Sr4As2O in I4/mmm, interstitial H by r²SCAN+rVV10 with HSE06 band edges -> (1+/1-) level relative to the valence band maximum 0.87 eV, (1+/1-) level's depth below the conduction band minimum 0.96 eV
Cd3BeTe4 in I-42m, interstitial Be by r²SCAN+rVV10 with HSE06 band edges (remark: further charges may be stable) -> (2+/0) level relative to the valence band maximum 1.56 eV, (2+/0) level's depth below the conduction band minimum 0.50 eV
ferroelectric orthorhombic hafnia, pair made of a magnesium atom occupying a hafnium lattice site and a magnesium atom occupying a hafnium lattice site by PBE0 (remark: the host may rearrange around Mg_Hf–Mg_Hf(0)) -> (0/2-) level relative to the valence band maximum 1.72 eV
CsNbB2O6 in Pmn21, interstitial H by HSE06 -> (1+/0) level relative to the valence band maximum 3.89 eV, (1+/0) level's depth below the conduction band minimum 0.93 eV, (0/1-) level relative to the valence band maximum 4.21 eV, (0/1-) level's depth below the conduction band minimum 0.61 eV
Al<sub>4</sub>SnSe<sub>7</sub> in Pc, nitrogen atom occupying a selenium lattice site, site 2a at 0.21 0.24 0.93 by HSE06 (remark: further charges may be stable) -> (0/1-) level relative to the valence band maximum 0.47 eV, (0/1-) level's depth below the conduction band minimum 2.74 eV
Rb<sub>2</sub>Ag<sub>4</sub>S<sub>3</sub> in C2/m, missing sulfur atom, site 4i at 0.03 0 0.77 by HSE06 (remark: further charges may be stable) -> (2+/0) level relative to the valence band maximum 0.52 eV, (2+/0) level's depth below the conduction band minimum 0.42 eV
Mg2GeO4 in Fd-3m, O vacancy by DD-RSH-CAM (remark: further charges may be stable) -> (2+/1+) level relative to the valence band maximum 3.68 eV, (2+/1+) level's depth below the conduction band minimum 3.53 eV, (1+/0) level relative to the valence band maximum 4.03 eV, (1+/0) level's depth below the conduction band minimum 3.18 eV
BaGe2As2 in P42mc, Te on As's site by DD-RSH-CAM -> (1+/0) level relative to the valence band maximum 0.63 eV, (1+/0) level's depth below the conduction band minimum 0.01 eV
K<sub>2</sub>GeAs<sub>2</sub> in Ibam, silicon atom occupying an arsenic lattice site by r²SCAN+rVV10 with HSE06 band edges (remark: further charges may be stable) -> (0/1-) level relative to the valence band maximum 0.95 eV, (0/1-) level's depth below the conduction band minimum 0.62 eV
silicon, pair made of substitutional gold and substitutional tin by HSE06 (remark: at or just beyond a band edge in HSE06) -> (2+/1+) level relative to the valence band maximum -0.08 eV, (2+/1+) level's depth below the conduction band minimum 1.22 eV
bixbyite In2O3 in Ia-3, C on O's site next to Ga on In's site by r2SCAN (remark: C_O–Ga_In(+6) may not be converged) -> (6+/4+) level relative to the valence band maximum 0.72 eV
Sr<sub>3</sub>BiN in Pm-3m, missing strontium atom by r²SCAN+rVV10 with HSE06 band edges (remark: further charges may be stable) -> (1+/1-) level relative to the valence band maximum 0.02 eV, (1+/1-) level's depth below the conduction band minimum 0.90 eV, (1-/2-) level relative to the valence band maximum 0.02 eV, (1-/2-) level's depth below the conduction band minimum 0.90 eV